Simulation summary

AlBN2 (Cm) by rev-vdW-DF2 => me* 1.52 m0
calcite (CaCO₃) by r2SCAN+D4 => me* 1.84 m0
SiCO₄ (C222₁) by GGA-PBE => me* 0.57 m0
WS₂ (P6₃/mmc), uniaxially strained by +2.4% along [112̄0], zero transverse strain by PBE+D3(BJ) (remark: doubtful) => me* 0.55 m0